First-principles data

| compound | symmetry | system | theory | N(E) within ~0.4 eV of E_F [states/eV per atom] |
|---|---|---|---|---|
| Ti3MoPd2 | P-3m1 | at 12 GPa | BEEF-vdW | 0.996 |